Calculated properties

SiO2 in C2/c was studied in DFT-HSE06, where its computed energy band gap equals 7.33 eV. When SiO2 (quartz, P3121) is measured, the band gap is 9.0 eV (approximate).
Al3Ga4As7 in R3m was studied in revPBE+D3(BJ), where its computed minimum direct band gap equals 0.684 eV.
MgCoNi2C in P4/mmm was studied in DFT-PBEsol, where its minimum optical phonon frequency ω_min at the Γ point (imaginary modes negative) equals 135.0 cm-1.
Within PET-OMat-S (machine-learned potential), Fe4Co in Fmmm (+3% uniaxial strain along [100], other dimensions held) is found to have a ΔE vs. the undeformed cell of 6.712 meV per atom and a uniaxial normal stress (compression negative) of 6.165 GPa.
zinc-blende ZnSe in F-43m (+2.4% uniaxial strain along [110], other dimensions held) was studied in DFT-PBE, where its hole effective mass (harmonic mean over directions) equals 0.215 m0, its ΔE vs. the undeformed cell equals 3.557 meV per atom and its uniaxial normal stress (compression negative) equals 2.294 GPa. Experiment gives unstrained ZnSe (zincblende, F-43m) a hole mass of 0.6 m_e.
SrInBi in P63/mmc (lattice fixed to that of SrAgBi) was studied in LAK, where its mean density of states in a window of roughly ±0.2 eV centred on EF equals 0.522 states/eV per atom.
A two-dimensional crystal of Cd2FeO6 was studied in DFT-r2SCAN, where its magnetic moment equals 0.00 μB per atom.
YSc2In2N5 in R-3m (-0.8% biaxial strain in the (0001) plane) was studied in DFT-PBEsol, where its hole effective mass (harmonic mean over directions) equals 0.413 m0, its ΔE vs. the undeformed cell equals 2.228 meV per atom and its average in-plane stress (tensile positive) equals -3.449 GPa.